GaN(10-10) with one F on each top Ga and one H on each top N, recoil ejection of NH from the surface, center-of-mass impulse on NH along the outward normal, with its N atom 1.60 Å below the highest atom and 3 N-Ga bonds to the substrate, cell area 0.99 nm², T = 0 K; r²SCAN molecular dynamics (remark: not checked against measurements); residual outward E_trans of escaped NH (est., E_recoil = 8.787 eV): 0.58 eV; residual outward E_trans of escaped NH (est., E_recoil = 9.674 eV): 2.23 eV